Simulation summary

- clean Ru(0001), reaction Mo(MeCp)(CO)2(NO) → Mo(MeCp)(CO)2* + NO* (Mo(MeCp)(CO)2(NO) = dicarbonyl(methylcyclopentadienyl)(nitrosyl)molybdenum), 1.01 nm² cell: r²SCAN+rVV10 (remark: this method missed its lab check on barriers) activation barrier (from the adsorbed state) 0.69 eV, transition-state energy (relative to the separated reactants) -4.31 eV
- amorphous InGaZnO4, O atom (bonded to 2 In, 1 Ga and 1 Zn; 3.46 Å from the defect) at an O vacancy holding one H (charge -1; as H on metal; the missing O was bonded to 2 In, 1 Ga and 1 Zn; nearest metals In at 1.6 Å, In at 2.0 Å, Zn at 2.2 Å, Ga at 3.3 Å and Ga at 3.4 Å): DFT-r2SCAN (remark: not checked against measurements; a learned potential made the glass; metals trap two of the electrons, and in HSE06 such forms are almost never as stable as charge +1; without the cell's charged background, about 0.2 eV higher per unit of positive charge; with the core hole its sign may differ) initial-state O 1s binding-energy shift (relative to its element's mean in the defect-free film) -0.30 eV, initial-state O 1s binding-energy shift (relative to the same atom without the defect) -0.24 eV
- gaseous SO2⁻, doublet, anion of: sulfur dioxide: ωB97X-D3(BJ) S-O distance (center to ligand) 1.504 Å, O-S-O angle 114 degrees
- clean Ge(001)-(2×1), reaction Si (second layer) + Ge (top layer) → Si (top layer) + Ge (second layer) (direct exchange between the top two layers; the two bonded atoms swap places directly, with no adatom or vacancy to help), 2.56 nm² cell: transition-state theory on r²SCAN+rVV10 (remark: not checked against measurements) log10 of the rate constant of crossing the barrier in s⁻¹ (300 °C) -2.3, log10 of the rate constant of crossing the barrier in s⁻¹ (400 °C) 0.1, log10 of the rate constant of crossing the barrier in s⁻¹ (500 °C) 1.9